Calculated properties

1. tetragonal CrGaO$_6$Sn (P4$_2$nm, No. 102), (100) surface, 3 O termination above GaCrSn, from the bulk band edges: hybrid DFT (HSE06) IP 8.16 eV
2. M-type yttrium orthotantalate, (010) surface, 2 O termination above Y: DFT (r2SCAN) surface energy 0.81 J/m^2
3. orthorhombic Ga$_2$LaNi (Cmmm, No. 65), neutral Ni-site vacancy, Ni-rich: DFT (r2SCAN) unrelaxed defect formation energy 1.59 eV, variation of the total magnetic moment 0.0 μB
4. orthorhombic PdY (Cmcm, No. 63): DFT (r2SCAN) first-neighbor distance r(Pd–Pd) 2.90 Å, d$_{NN}$(Y–Pd) 2.91 Å
5. orthorhombic Hf$_2$MgO$_5$ (Cmcm, No. 63), self-trapped hole (STH): DFT (r2SCAN) polaron stabilization energy 0.79 eV, E$_t$ − E$_v$ 2.41 eV, energy cost of the lattice distortion 1.62 eV
6. pseudowollastonite (CaSiO3) (C2/c), O vacancy, site 8f at 0.15 0.15 0.19: r2SCAN with HSE06 band edges (remark: further charges may be stable) PL FWHM (300 K, electron capture, initial charge +1) 0.85 eV
7. Dy2OS2 (P21/c), V on Dy's site, site 4e at 0.08 0.14 0.32, in the growth that favours it most: r2SCAN with HSE06 band edges formation energy in the +2 charge state with the Fermi level at the valence band maximum 0.03 eV, formation energy in the +1 charge state with the Fermi level at the valence band maximum 0.37 eV, formation energy in the 0 charge state with the Fermi level at the valence band maximum 1.36 eV, formation energy in the -1 charge state with the Fermi level at the valence band maximum 3.47 eV
8. Ce4Ni6Al23 (C2/m), (001) surface, ending in 2 Al over Al: DFT (r2SCAN) WF 4.36 eV